Computed values

When orthorhombic scandium indium nitride (Sc₂InN₃) in Immm is calculated with GGA-PBEsol (remark: without LO-TO splitting), the highest optical phonon frequency at Γ is 547 cm^-1.